DFT results

Calculations on an isolated sheet of As2SSe2 (R-3m, No. 166) (1-layer) with rev-vdW-DF2 yield a formation energy of -0.12 eV/atom.

With LDA, we obtain for an isolated sheet of lithium yttrium iodide (LiYI4) (P2/m, No. 10) (1-layer) a formation energy of -1.68 eV/atom.

With r²SCAN, we obtain for strontium tin sulfide (Sr2SnS3) (C2/c, No. 15) a formation energy of -1.76 eV/atom.

With HSE06, we obtain for intermetallic FeCo5Ga6 (Immm, No. 71) (remark: doubtful: it includes the strain energy of another functional's geometry) a formation energy of 0.00 eV/atom.

Calculations on hafnium zirconium indium nitride (Hf3ZrIn4N8) (I4mm, No. 107) with r²SCAN yield a formation energy of -0.84 eV/atom.

Calculations on strontium lead copper oxide (SrPbCuO3) (C2/c, No. 15) with vdW-DF-cx (remark: doubtful: it includes the strain energy of another functional's geometry) yield a formation energy of -1.76 eV/atom.

With rVV10, we obtain for AuBe5-type UPt5 (remark: doubtful) a formation energy of -0.58 eV/atom.

Calculations on hafnium copper germanide (HfCuGe2) (P4/nmm, No. 129) with PET-OMAD-S (machine-learned potential) yield a formation energy of -0.48 eV/atom.

Calculations on Cd5HgS3Te2Se (Cm, No. 8) with PBEsol+D3 (remark: doubtful: it includes the strain energy of another functional's geometry) yield a formation energy of -0.45 eV/atom.

Calculations on HfPt4S2Se8 (Cm, No. 8) with LDA (remark: doubtful: it includes the strain energy of another functional's geometry) yield a formation energy of -0.53 eV/atom.

Calculations on Y2CoZn (Fm-3m) with LDA (remark: doubtful: it includes the strain energy of another functional's geometry) yield a formation energy of -0.22 eV/atom.

Calculations on Hg4Zn2Se3Te2S (Cm, No. 8) with PBEsol yield a formation energy of -0.28 eV/atom.